Simulation summary

Formula & Symmetry & System & Functional & Workfunction [eV] \\
\hline
Pt$_{5}$In & Cmmm & (010) facet, 17.9 Å thick film & HSE06 & 5.6 \\